{"formula": "amorphous Ga-Zn oxide (Ga:Zn = 5:1)", "case": "O atom (neighbours Ga at 1.87 Å (which has 4 O), Ga at 1.96 Å (5 O), Ga at 2.00 Å (4 O), Ga at 2.25 Å (5 O); 2.92 Å from the defect) at an O vacancy (charge +2; the missing O was bonded to 3 Ga; nearest metals Ga at 2.3 Å, Ga at 2.3 Å, Ga at 2.9 Å, Ga at 3.0 Å and Zn at 3.3 Å), 1 eV broadening, energy scale calibrated to ZnO's measured peak", "xc": "LAK with a full core hole on r²SCAN geometries", "remark": "not checked against measurements; a learned potential made the glass; includes a lasting rearrangement of the glass", "peak absorption cross section at the oxygen K edge (1st peak out of 2) [Mb]": 1.10, "peak absorption cross section at the oxygen K edge (2nd peak out of 2) [Mb]": 0.75}
{"formula": "a-InGaO (In:Ga = 1:5)", "case": "O atom (neighbours Ga at 1.85 Å (which has 4 O), Ga at 1.89 Å (4 O), In at 2.13 Å (5 O); 2.38 Å from the defect) at an O vacancy (charge +2; the missing O was bonded to 1 In and 2 Ga; nearest metals Ga at 1.9 Å, In at 2.2 Å, Ga at 2.3 Å, Ga at 3.2 Å and Ga at 3.3 Å)", "xc": "r²SCAN", "remark": "such values missed their lab check; a learned potential made the glass", "nuclear quadrupole coupling constant C_Q of ¹⁷O [MHz]": 6.61, "electric field gradient asymmetry parameter": 0.20}
{"formula": "formation of Al(CH3)2* and Cl* from Al(CH3)2Cl* on the Al/Sc-terminated Al3Sc(111) slab with I preadsorbed at an areal density of 5.2 nm⁻²", "case": "A = 1.16 nm²", "xc": "harmonic transition-state theory on r²SCAN+rVV10//rev-vdW-DF2", "remark": "the same calculation in rev-vdW-DF2 missed its lab check on clean surfaces' barriers; the saddle has no imaginary mode on a rigid slab; any barrier to entering the layer is left out; may be too fast, as any rise to the separated fragments isn't counted", "log10 γ (reaction probability per gas-phase collision with the surface, no blocking by the layer, 300 °C)": -1.5}
{"formula": "Rh", "sg": "Fm-3m", "case": "atomic carbon adsorbed on the (111) surface, (332) stepped face, unreconstructed, 12.3 Å terraces, B step (close-packed, with triangular microfacet), step-bound C in an fcc hollow at one per 8.0 Å of step, touching 1 Rh at the step foot and 2 Rh of the terrace", "xc": "GGA-PBEsol", "remark": "not checked against measurements; on a coarse k-mesh; may be a saddle", "relative energy (lowest-energy step site set to zero) [eV]": 0.82}
{"formula": "amorphous In-Ga-Zn oxide (In:Ga:Zn = 1:3:6)", "case": "Zn atom (bonded to 4 O at 1.94 to 2.04 Å), defect-free, quenched sample 5", "xc": "HSE06 on r²SCAN geometries", "remark": "such values missed their lab check; a learned potential made the glass; the sign means little, as η is near 1", "⁶⁷Zn quadrupole coupling C_Q (eQV_zz/h) [MHz]": -18.7}
{"formula": "R3m-phase InGaZnO4 doped on the In site at Mn/(Mn + In) = 11.1 at.% (1.4×10²¹ Mn atoms/cm³)", "case": "periodically doped crystal, Ga and Zn segregated by layer, neutral dopants, cell held at the pristine r2SCAN size and shape, no spin-orbit interaction", "xc": "LAK on r²SCAN geometries", "remark": "not checked against measurements", "calculated average energy above Ev of the dopant-induced gap band in the majority-spin channel [eV]": 0.98, "calculated lower edge of the spin-up (majority) impurity band in the bandgap relative to EV [eV]": 0.94, "calculated energy above Ev of the top of the majority-spin impurity band in the band gap [eV]": 1.03, "fractional occupancy f of the majority-spin impurity band within the gap [%]": 100, "Mn character of the majority-spin in-gap impurity band [%]": 54, "contribution of the atoms neighboring Mn to the majority-spin in-gap impurity band [%]": 36}
{"formula": "ZrSi2", "sg": "Cmcm", "case": "P in an interstitial position, host Si forced off its site and replaced there by P, exposed to 1 bar PH3 + 1 bar H2, compound formation suppressed", "xc": "r²SCAN", "remark": "not checked against measurements", "log10 of the phosphorus solubility (atoms per host atom) at 100 °C": -38.4, "log10 of the phosphorus solubility (atoms per host atom) at 400 °C": -20.9, "log10 of the phosphorus solubility (atoms per host atom) at 800 °C": -12.5}
{"formula": "Rh in place of one Si atom in the top plane of the Si-terminated Mo3Si(110) surface", "xc": "rev-vdW-DF2", "remark": "this method missed its lab check on pure metals", "reaction energy ΔE for host + Rh(s) → Rh-substituted host + Si(s) [eV]": 1.64, "E_segr from a like site at 3.2 Å depth to this site (negative if exothermic) [eV]": 0.48}
{"formula": "(111) surface of germanium with every outermost atom terminated by a single hydrogen atom", "case": "etch step (*Ge)GeH2(OH) + HCl(g) → *GeH + GeH2Cl(OH)(g) (HCl breaking the last Ge-Ge back bond), in-plane cell area of 1.25 nm²", "xc": "transition-state theory on RPBE//r²SCAN+rVV10", "remark": "r2SCAN+rVV10 missed its lab check on barriers", "log base 10 of the number of barrier crossings per second per open site from the gas at 25 °C and 1 Torr": -24.7, "log base 10 of the number of barrier crossings per second per open site from the gas at 250 °C and 1 Torr": -13.0, "log base 10 of the number of barrier crossings per second per open site from the gas at 600 °C and 1 Torr": -6.6, "log10 of the elementary-step rate constant in s⁻¹ from the adsorbed state at T = 25 °C": -16.7}
{"formula": "amorphous In-Ga-Zn oxide (In:Ga:Zn = 2:1:2)", "case": "O atom (bonded to 1 Ga and 3 Zn; 3.21 Å from the defect) at interstitial H (charge +1; as a hydroxyl; nearest metals Ga at 2.4 Å, Zn at 2.4 Å, Ga at 2.9 Å, Zn at 3.0 Å and In at 3.3 Å)", "xc": "LAK on r²SCAN geometries", "remark": "such values missed their lab check; a learned potential made the glass", "nuclear quadrupole coupling constant C_Q of ¹⁷O [MHz]": 3.79}
{"formula": "thermal ALD of TiAl on Al-terminated γ-TiAl(110) from Ti(N(CH3)2)3Cp, then AlI3, then H2", "case": "doses: 10 Pa for 2 s then 100 Pa for 10 s then 100 Pa for 10 s, with 5 s purges", "xc": "a mean-field microkinetic model on optB88-vdW//rev-vdW-DF2 (worse than guessing on published processes)", "remark": "this model missed its lab check; the model has no sink for the precursor's carbon, so any that stays limits growth; saturation is unsure, as dense layers rebuild the surface; etching, with solid C favoured; that may be false, as this functional puts deposition too far uphill; the amount may depend on the film's assumed reach", "net Al loading per cycle at T = 400 °C [atoms/nm²]": -7.5, "net Ti loading per cycle at T = 400 °C [atoms/nm²]": -7.5}
{"formula": "Pd", "sg": "Fm-3m", "case": "interstitial F, most stable site, F next to 4 Pd", "xc": "r²SCAN", "remark": "run without spin, though r2SCAN would give the crystal moments", "Bader charge on F [e]": -0.63, "V_Bader(F) [Å³]": 8.1}
{"formula": "H_i in a-In-Sn-Zn-O (In:Sn:Zn = 1:1:1)", "case": "H bound to Zn/In at 1.57/2.15 Å, q = -1, no O closer to H than the one at 2.52 Å", "xc": "r²SCAN", "remark": "a learned potential made the glass; this method's wavenumbers just missed their lab check", "wavenumber of the stiffest harmonic H mode [1/cm]": 1736, "Bader charge on H [e]": -0.43}
{"formula": "bare RuO2(110)", "case": "ordered monolayer of the amine C6H7N (R-NH2 → RNH2*, R = phenyl)", "xc": "rev-vdW-DF2", "remark": "this kind of calculation missed its lab check; r2SCAN+rVV10's magnetism here may be an artefact; at one density or more, without spin, though the layer may be magnetic", "most stable coverage by energy per molecule (among 2.55, 3.4 and 5.1) [molecules/nm²]": 2.55}
{"formula": "the reaction WBr5* + Si* → WBr4* + SiBr* on Si-terminated tetragonal WSi2(112) precovered with 14.5 Si per nm²", "case": "1.24 nm² cell", "xc": "r²SCAN+rVV10//rev-vdW-DF2", "remark": "the same calculation in rev-vdW-DF2 missed its lab check on clean surfaces' barriers; it may split as it lands; the surface itself rearranges; the search may have missed a lower arrangement of the layer; only an estimate, as no saddle converged", "barrier height from the separately adsorbed reactants [eV]": 1.53}
{"formula": "an As dangling bond (backed by two Ga and one In) near the interface of Al2O3 on In0.5Ga0.5As(110)", "case": "1.1 Å into the In0.5Ga0.5As from interface 2, the lower (110) face of In0.5Ga0.5As against Al2O3, total charge 0, reaction: As-H + H2O → As-OH + H2", "xc": "r²SCAN+rVV10", "remark": "one path at one site in one model; an end point may not be fully relaxed; not checked against measurements", "energy of the final state with respect to the neutral passivated site alone and a free H2O molecule [eV]": 0.38}
{"formula": "amorphous 1:2:1 indium-gallium-zinc oxide", "case": "O atom (bonded to 1 In and 2 Ga; 3.56 Å from the defect) (the higher in coupling of 2 such) at an O vacancy holding two H (charge +2; as one H on metal and a hydroxyl; the missing O was bonded to 1 In, 1 Ga and 1 Zn; nearest metals Zn at 1.9 Å, Ga at 2.1 Å, In at 2.9 Å, Ga at 3.3 Å and Ga at 3.3 Å)", "xc": "LAK on r²SCAN geometries", "remark": "such values missed their lab check; a learned potential made the glass", "nuclear quadrupole coupling constant C_Q of ¹⁷O [MHz]": 4.76}
{"formula": "(110) surface of molybdenum with a 2×1 superstructure of oxygen in threefold hollows at half-monolayer coverage", "case": "N atom (bonded to 2 C and Ti, and to Mo of the surface; one of 2 alike) of intact adsorbed Ti(NMe2)4, coverage = 0.89/nm2", "xc": "r²SCAN ΔSCF on r²SCAN+rVV10 geometries", "remark": "its lab check passed, but had no case like this; at best metastable, as a reacted form is lower", "EB(N 1s) (EF = 0, calibrated to one experimental line) [eV]": 397.81}
{"formula": "WC", "sg": "P-6m2", "case": "In diffusion via vacancies, on the C sublattice, in a pair with one C vacancy", "xc": "RPBE on r²SCAN geometries", "remark": "not checked against measurements", "solute–vacancy binding enthalpy at 0 K (positive when the pair is bound) [eV]": 0.52}
{"formula": "the aqueous cleavage of the Si-N bond of SiF3-N(SiH3)2 (a cluster model of silicon nitride) by acid hydrolysis with H3O⁺", "case": "no further explicit waters, etchant at 1 mol/L, associative path", "xc": "ωB97M-V/C-PCM//B3LYP-D4", "remark": "this method missed its lab check; with so few waters the separated reactants lie too high, so the etchant seems too reactive", "complexation free energy at 25 °C (reactant complex minus separated reactants) [kJ/mol]": 32.3, "Gibbs free energy change at 25 °C from the separated reactants to transition state 1 (Si-O bond-forming step) [kJ/mol]": 27.1, "ΔG of the adduct intermediate with respect to the separate reactants at 25 °C [kJ/mol]": 2.0, "Gibbs free energy ΔG at 25 °C of the second transition state, in which the Si–N bond breaks and H is transferred, referenced to infinitely separated reactants [kJ/mol]": 85.5, "G_rel of the product complex (25 °C, reference: infinitely separated reactants) [kJ/mol]": -67.4}
{"formula": "Co interstitial in a-LaAlO3", "case": "q = 0, mean over supercells", "xc": "r²SCAN", "remark": "not checked against measurements; a learned potential made the glass", "migration barrier over 10 Å from the lowest-energy site [eV]": 1.48}
{"formula": "reduced-density amorphous InGaZnO4 (ρ = 5.53 g cm⁻³)", "case": "O atom (neighbours Ga at 1.80 Å (which has 4 O), In at 2.13 Å (5 O), In at 2.20 Å (5 O); 2.74 Å from the defect) at an O vacancy (charge 0; the missing O was bonded to 2 In and 2 Ga; nearest metals Ga at 1.8 Å, In at 1.9 Å, Ga at 2.4 Å, In at 2.6 Å and Ga at 3.4 Å)", "xc": "LAK with a full core hole on r²SCAN geometries", "remark": "such values missed their lab check; a learned potential made the glass", "oxygen K-edge absorption threshold shift ΔE relative to the same atom in the absence of the defect [eV]": -0.01, "O K-edge XAS spectral centroid relative to that of the same atom in the absence of the defect [eV]": -0.27}
{"formula": "(10-10) surface of AlN, capped with one NH2 per top-layer Al and one H per top-layer N, in which 2.2 NH2 per nm² have been replaced by Br", "case": "reaction NH2(surface) + 1/2 Br2(g) → Br(surface) + 1/2 N2(g) + H2(g), cell area 0.93 nm²", "xc": "rev-vdW-DF2//r²SCAN+rVV10", "remark": "not checked against measurements", "mean differential reaction energy over the range from zero to this coverage [eV]": -0.48}
{"formula": "Al7BN8", "sg": "Cm", "case": "interstitial Ag, an ordered alloy, with the pure elements as reservoirs", "xc": "HSE", "remark": "a lower state may be missing; not checked against measurements", "formation energy with the Fermi level at midgap [eV]": 4.85, "most stable charge state with the Fermi level at midgap [e]": 1, "ΔEf(q = +1) with the Fermi energy at the VBM [eV]": 2.33, "ΔEf(q = 0) with the Fermi energy at the VBM [eV]": 5.86, "ΔEf(q = -1) with the Fermi energy at the VBM [eV]": 9.80}
{"formula": "bare TiN (100) substrate", "case": "surface Ti atom (bonded to 5 N, and to I of the adsorbate; level with the adsorbate-free surface's top heavy atom) beside reacted HI (split into I (on Ti) and H (on Ti)), coverage = 0.86/nm2", "xc": "r²SCAN ΔSCF on r²SCAN+rVV10 geometries", "remark": "its lab check passed, but had no case like this; its calibration, in a metal, may not carry over; other products may be lower", "EB(Ti 2p3/2) (EF = 0, calibrated to one experimental line) [eV]": 455.08}
{"formula": "a free-standing (10-10) film of 4 cation layers cut from hexagonal (P-3m1) La2O3", "case": "indexed on a 3.9 × 3.9 × 6.1 Å cell, 2×1 cell, with 5 H2O taken up on each face per 48 Å² cell", "xc": "r²SCAN+rVV10", "remark": "not checked against measurements; the bare film is only metastable; sensitive to the arrangement of H", "IE shift vs. bare film (from bulk Ev, avg. of both faces) [eV]": -0.04}
{"formula": "hydroxylated α-Al2O3(0001) slab bearing 15.3 bridging OH per square nanometer of surface", "case": "band of the Al-O stretch of OH bonded to two Al (2 modes per cell) at the reacting site after the step O-SiMe3* + ZnEt2 → O-ZnEt* + SiMe3Et (earlier: SiMe3(NMe2) binds at O-H and loses NMe2 as HNMe2), simulation cell of 1.4 nm²", "xc": "r²SCAN+rVV10", "remark": "such values missed their lab check in r2SCAN+rVV10; the product may have lower forms; less sure, as it couples to atoms that were held", "lowest harmonic frequency in the band [1/cm]": 645, "ω_harm (highest mode of the band) [1/cm]": 678, "ω_harm for an E-field along the surface normal [1/cm]": 654, "ν̃_harm for in-plane polarised light [1/cm]": 666}
{"formula": "ZrHfO4", "sg": "Pc", "case": "complex of H in an interstitial position and a F-on-O substitution, 1Hf+2Zr-coordinated O site (mean 2.11 Å), net spin polarization 1 μB in the +1 charge state and 0 μB in the 0 charge state, +1 state taken in its metastable configuration", "xc": "DD-r²SCAN", "remark": "one charge is never the lowest (negative U); such values missed their lab check", "energy released on relaxing charge state +1 from the equilibrium geometry of charge state 0 to its own [eV]": 1.67, "S (q = +1, from the q = 0 geometry)": 47, "ħΩ (charge +1, +1/0 configuration coordinate) [meV]": 32, "energy released on relaxing charge state 0 from the equilibrium geometry of charge state +1 to its own [eV]": 2.01, "S (q = 0, from the q = +1 geometry)": 46, "ħΩ (charge 0, +1/0 configuration coordinate) [meV]": 40}
{"formula": "an O vacancy near the interface of Al2O3 on As-terminated GaAs(001)", "case": "2.2 Å into the amorphous Al2O3 from interface 1, the upper As-terminated (001) face of GaAs against Al2O3, at a site bonded to 4 Al", "xc": "TASK", "remark": "one site in one model; shallow levels aren't counted; a nearby site is lower; a lower state of another sort isn't counted; includes a wider rearrangement of the stack; a lower structure may be missing", "equilibrium trap charge state with the Fermi level at Ev of GaAs [e]": 2, "favored charge state under n-type-limit conditions, EF = EC of GaAs [e]": 0.00}
{"formula": "GaN", "case": "Mn-on-Ga substitution, charge state +2, 2 unpaired electrons, free-carrier scattering neglected, defect concentration 1 × 10²⁰ cm⁻³", "xc": "r²SCAN + T-matrix and Boltzmann transport", "remark": "this method missed its lab check on dopants that give free carriers; the defect's scattering is probably a little low; leaves out scattering by the defect's spin or reorientation; the change in the bonds probably reaches beyond the atoms calculated", "⟨τph-def⁻¹⟩ at 1 THz (IFC perturbation only) [ns⁻¹]": 0.012, "⟨τph-def⁻¹⟩ at 1.5 THz (IFC perturbation only) [ns⁻¹]": 0.073, "⟨τph-def⁻¹⟩ at 2 THz (IFC perturbation only) [ns⁻¹]": 0.28, "⟨τph-def⁻¹⟩ at 3 THz (IFC perturbation only) [ns⁻¹]": 2.1, "⟨τph-def⁻¹⟩ at 4 THz (IFC perturbation only) [ns⁻¹]": 13, "⟨τph-def⁻¹⟩ at 6 THz (IFC perturbation only) [ns⁻¹]": 50}
{"formula": "reaction Ru(EtCp)(dmpd)* → Ru(EtCp)* + dmpd* on Ru(10-15) precovered with 5.9 NH per nm²", "case": "1.69 nm² cell, dmpd: 2,4-dimethylpentadienyl", "xc": "RPBE//rev-vdW-DF2", "remark": "the layer rearranges into a higher form than its reference, and a lower one may exist; the search may have missed a lower arrangement of the layer; the clean surface was searched harder than the layer", "difference in gas-referenced transition-state energy between the covered and clean surfaces (covered − clean) [eV]": 2.70}
{"formula": "amorphous 2:1:3 indium-gallium-zinc oxide", "case": "O atom (bonded to 3 In and 1 Zn at 2.04 to 2.32 Å), sample 7, generated by quenching, no defect introduced", "xc": "HSE06 on r²SCAN geometries", "remark": "such values missed their lab check; a learned potential made the glass", "nuclear quadrupole coupling constant C_Q of ¹⁷O [MHz]": 3.80}